At the PBEsol on HSE06 geometries level, an O vacancy (charge 0; 4.4 Å into the amorphous Al2O3 from the interface; nearest its centre are Al at 1.7 Å, Al at 1.9 Å and Al at 1.9 Å) in a stack of amorphous Al$_{2}$O$_{3}$ on ($\bar{2}$01) β-Ga$_{2}$O$_{3}$ (remark: atoms' shifts narrowly missed their lab check; one small model of the interface; the glass has partly ordered) shows an initial-state Al 2p binding-energy shift caused by the defect (one atom 3.6 Å from the defect's centre, the higher in value of 2 sorts there) of 0.06 eV and an initial-state O 1s binding-energy shift caused by the defect (one atom 3.6 Å from the defect's centre) of -0.01 eV.